Calculated properties

compound  space group  system  theory  remark  volume [Å³ per atom]
Y₃Sc₄N₇ (yttrium scandium nitride)  #8  (001) biaxial strain, ε = -3%  r²SCAN  -  12.3
Pb3CdS4  Pmmm  +1% biaxial strain in the (001) plane  GGA-PBE  -  25.8
Fe1 Mn1 O6 P2  #146  -  MACE-MPA-0 (machine-learned potential)  doubtful: it relaxed to a cell whose proportions differ from the given one's by over 8%  18.9
ordered In₀.₅Al₀.₅N  #8  -  PET-OMat-S (machine-learned potential)  -  13.2